DFT results

Compound	Space group	System	lab value	Functional	Remark	Result
Ru2ZrSiGe	Pmmn, no. 59	superlattice, 2/2 stacking	-	HSE06	-	formation energy -0.79 eV/atom
SnO	Pmn2_1, no. 31	-	SnO (P4/nmm): band gap 0.7 eV (indirect, approximate)	HSE06	-	calculated band gap 2.07 eV
Am2O2BrCl	P2_1/m, no. 11	superlattice, 2/2 stacking	-	PBEsol	-	density 9.676 g/cm³; mean distance to the nearest neighbour 2.545 Å; lattice constant a 6.974 Å; lattice constant b 3.945 Å; lattice constant c 7.903 Å; β of the conventional cell 90.26 °
B11 TiAu	P4/nmm	-	-	PBEsol	-	density of states within about 0.4 eV of the Fermi level 0.587 states/eV per atom
bct Sn	I4/mmm, no. 139	-	Sn (tetragonal, I41/amd): shear modulus 18.4 GPa; Sn (β, I41/amd): Young's modulus 50 GPa (298 K)	WC	-	density of states within about 0.4 eV of the Fermi level 0.537 states/eV per atom; shear modulus (Hill average) 11.73 GPa; Young's modulus (Hill average) 32.70 GPa; elastic constant C11 60.93 GPa; elastic constant C12 46.87 GPa; elastic constant C13 46.22 GPa
La2Ni2Sn2SiGe	Amm2	1 + 1 superlattice	-	PBEsol	-	formation energy -0.78 eV/atom
CdCo2Nd	Pmma, no. 51	-	-	GAM	-	net magnetic moment 1.58 μB/atom
ordered Hf0.5Zr0.5B2	P6/mmm, no. 191	superlattice, 2/2 stacking	-	HSE06	-	bulk modulus 257 GPa
Ti3Si	Pmmn	-	-	MS-PBEl	doubtful: the average over energy may be far from the value at the Fermi level itself, and can even change the other way	density of states within about 0.4 eV of the Fermi level 0.867 states/eV per atom
Na2SiO3	Cmc2_1, no. 36	-	-	HSE06	-	calculated band gap 5.69 eV
TaHfSi	Ima2, no. 46	-	-	TM	-	calculated band gap 0.00 eV
GdCsSeS	P2/m, no. 10	superlattice, 1/1 stacking	-	PBEsol+U	-	net magnetic moment 1.75 μB/atom